First-principles data

aminated m-HfO₂(001) (3.8 μ-NH₂ nm⁻², 3.8 μ-OH nm⁻²), surface O atom (bonded to 2 Hf, and to Mo of the adsorbate; accepting an H bond from O; 0.4 Å below the adsorbate-free surface's top heavy atom) beside intact adsorbed MoO2Cl2, coverage 0.95 per nm² | r²SCAN+rVV10 (remark: the surface is metastable, as it has a lower form) | shortest O–Hf bond length: 2.09 Å | d_max(O–Hf): 2.12 Å | interatomic distance of the O-Mo bond (substrate to adsorbate): 1.98 Å | H···A contact length of the accepted hydrogen bond (D = O): 1.70 Å